First-principles data

polar orthorhombic (Pca21) ZrO2 with N on 3.12% of the anion sites and compensating vacancies on 1.56% of the O sites, clamped to the polar phase's (001) plane at 0% biaxial strain, in its own lowest orientation, Zr32O61N2 cell
functional: GGA-PBEsol
remark: not checked against measurements
energy relative to the polar orthorhombic Pca2_1 film: 0.0 meV per formula unit

cleavage of CH₃CH(CH₃)NCCH₂* into CH₃C(CH₃)NCCH₂* and H* on Al/Cu-terminated η2-CuAl(001) (setting with b shortest and a longest)
functional: r2SCAN+rVV10//rev-vdW-DF2
remark: the same calculation in rev-vdW-DF2 missed its lab check
activation energy from the adsorbed reactant: 1.00 eV
apparent activation barrier, referenced to the gas-phase reactant: -1.79 eV

Ge-H bond cleavage in GeH₂(SiH₃)-H (a cluster model of SiGe) by F⁻ in aqueous solution, 3 further explicit waters, etchant at 1 mol/L, direct path with no adduct
functional: ωB97M-V/C-PCM//B3LYP-D4
remark: this method missed its lab check
Gibbs energy of the transition state relative to the separated reactants (Ge-F forms, Ge-O forms, Ge-H breaks and H transfer, 25 °C): 166.2 kJ/mol

beta-Si3N4 [P63/m], Hf on Si's site next to a vacancy of N, on the N site with 3 Si neighbours at a mean 1.74 Å, net spin 1 μB at charge -2 and 0 μB at charge -3
functional: DD-r2SCAN
remark: such values missed their lab check
vertical photoionization energy for electron emission from charge state -3: 1.93 eV
vertical luminescence energy for valence-band hole capture, initial defect charge -3: 5.02 eV
vertical photoionization energy for hole emission from charge state -2: 6.90 eV

amorphous InGaZnO_x (In/Ga/Zn molar ratio 2/1/1), O atom (bonded to 2 In and 1 Zn; to 3 In and 1 Zn without the defect; 3.37 Å from the defect) at an O vacancy (charge +2; the missing O was bonded to 1 In and 2 Ga; nearest metals Ga at 1.7 Å, Ga at 2.2 Å, In at 2.3 Å, Zn at 3.1 Å and In at 3.3 Å)
functional: LAK on r2SCAN geometries
remark: such values missed their lab check; a learned potential made the glass; includes a lasting rearrangement of the glass
¹⁷O quadrupolar coupling constant C_Q: 2.83 MHz

antiparallel, AbC CbA-stacked bilayer with MgBr₂ over SnSe₂, sites lettered from the bottom, anions in capitals, strained to a common lattice
functional: optB86b-vdW
remark: not checked against measurements
potential step (top vacuum minus bottom vacuum): 68.5 mV

amorphous In-Ga-Zn oxide (In:Ga:Zn = 1:1:2), O atom (neighbours In at 2.09 Å (which has 5 O), In at 2.11 Å (6 O), In at 2.18 Å (5 O)), defect-free, quenched sample 7, rearranged to a lower form, 1 eV broadening, energy scale calibrated to ZnO's measured peak
functional: r2SCAN with a full core hole
remark: not checked against measurements; a learned potential made the glass
σ_peak (O K-edge absorption, 1st of 4 peaks): 1.13 Mb
oxygen K-edge photoabsorption cross section at peak 2 of 4: 0.78 Mb
maximum cross-section of the 3rd of 4 peaks in the O K-edge absorption spectrum: 0.54 Mb
maximum cross-section of the 4th of 4 peaks in the O K-edge absorption spectrum: 0.54 Mb

adsorbed SiH₂I₂ on Si-terminated TaSi₂(101̄2) carrying 6.5 pre-adsorbed I per nm², 1.53 nm² cell
functional: rev-vdW-DF2
remark: this method missed its lab check on clean surfaces; the surface itself rearranges; an adsorbed state may be short-lived; it may split as it lands; the search may have missed a lower arrangement of the layer; it binds differently on the clean surface
change in adsorbate binding energy from the clean surface (positive = weakened, negative = strengthened): 0.67 eV

ordered Mg₀.₅Zn₀.₅Se [P4̄m2], Ni at an interstitial site, an ordered alloy
functional: r2SCAN+rVV10 with HSE06 band edges
remark: a lower state may be missing; such peaks were too low in GaN
emission peak energy for radiative hole capture in charge state 0: 1.36 eV

Si3Ge (P-4m2) with Al on 0.521% of the Si sites (1.9×10²⁰ cm⁻³), ordered alloy, periodic array of neutral dopants, site beside 2 Si and 2 Ge, at the undoped r2SCAN lattice, site symmetry mm2, no spin-orbit coupling
functional: TASK on r2SCAN geometries
remark: not checked against measurements; another form is close in energy, and other methods may prefer it
Fermi level penetration into the valence band (rigid bands of the pure host, same hole density): 0.138 eV
DOS(EF) of the pristine host under equivalent rigid-band hole doping: 2.3e+21 per eV per cm³

hydroxylated α-Al2O3(0001), with 15.3 bridging OH per nm², ordered monolayer of the silanetriol C11H24O3Si (O-H* + R-Si(OH)3 → O-Si(OH)2R* + H2O, R = undec-10-enyl), 5.11 molecules per nm², 1 per cell
functional: optB88-vdW on rev-vdW-DF2 geometries
remark: not checked against measurements; the silanes aren't cross-linked
ΔE_rxn per molecule (vs uncoated surface + gas, negative if favourable): -1.22 eV

Pt atom occupying an W site in amorphous W₃₉Si₂₃N₃₈, mean over sites
functional: RPBE on r2SCAN geometries
remark: not checked against measurements; a learned potential made the glass; only 2 sites gave a value; sites were chosen for an easy hop of the host's atom
binding energy of the solute–V_W pair at neighbouring sites (positive = bound): 0.17 eV
Q − Q_self for the vacancy hop, with W as the self-diffusing atom (barrier difference less binding): -0.35 eV